Computed values

Q: What does harmonic transition-state theory on RPBE//rev-vdW-DF2 give for the surface reaction H2O(ads) → OH(ads) + H(ads) on Cp-covered Rh(211) (1.7 Cp nm⁻²) (surface cell area 1.78 nm²) (remark: the search may have missed a lower arrangement of the layer; any barrier to entering the layer is left out)?
A: The log10(reaction probability per collision from the gas) at 300 °C, site blocking by the layer ignored is -7.5.